First-principles data

Calculations on cubic ZrHfSrBaO6 in F-43m with DFT (PBEsol) yield a configurational energy (P4/nmm ordering taken as zero) of 3.633 meV per atom.
With PW91, we obtain for tetragonal Nb2CN in I4/mmm (remark: doubtful: it includes the strain energy of another functional's geometry) a configurational energy (P4/nmm ordering taken as zero) of -5.909 meV per atom.
Calculations on Ag2IBr in P4/mmm with DFT-LDA (remark: doubtful: it includes the strain energy of another functional's geometry) yield a configurational energy (P4/nmm ordering taken as zero) of 1.590 meV per atom.